{"compound": "Au3Ag2In", "space_group": "Pmmn", "method": "r2SCAN+SOC", "calculated band gap [eV]": 0.00}
{"compound": "Ta2Mo5", "space_group": "R-3m", "system": "(10-11) facet, thickness t = 7.6 Å", "method": "r²SCAN", "calculated band gap [eV]": 0.00}
{"compound": "Y3RhNi", "space_group": "P21/m", "system": "(010) facet, thickness t = 5.9 Å", "method": "DFT-LDA", "calculated band gap [eV]": 0.00}
{"compound": "ordered Hf2.75Ti0.25N4", "space_group": "Pm", "method": "GW (G0W0 from r2SCAN)", "calculated band gap [eV]": 1.73}
{"compound": "BaAg2Al", "space_group": "R-3m", "system": "(11-20) facet, thickness t = 11.4 Å", "method": "HISS+SOC", "calculated band gap [eV]": 0.00}
{"compound": "MoReSe4", "space_group": "Pmmn", "method": "HISS", "calculated band gap [eV]": 0.00}
{"compound": "ordered Ba0.25Ca0.75Se", "space_group": "P4/mmm", "method": "HSEsol", "calculated band gap [eV]": 2.76}
{"compound": "K2MgZrSe3S", "space_group": "Pm", "method": "PBEsol0", "calculated band gap [eV]": 2.41}
{"compound": "RuCu2Al6", "space_group": "P-3m1", "system": "(10-11) surface, 9.9 Å film", "method": "DFT-LDA", "calculated band gap [eV]": 0.00}
{"compound": "Ti3Zn2O", "system": "(001) film, about 8 Å thick, orientation given in the ordered crystal's axes, with zirconium in place of the outermost titanium", "method": "HISS", "calculated band gap [eV]": 0.00}
{"compound": "MoPt3", "space_group": "I4/mmm", "system": "(100) facet, thickness t = 3.9 Å", "method": "mBEEF", "calculated band gap [eV]": 0.00}
{"compound": "LiO2Cl", "space_group": "P42/ncm", "system": "sheet, 1L", "method": "HSE06+D3", "calculated band gap [eV]": 5.45}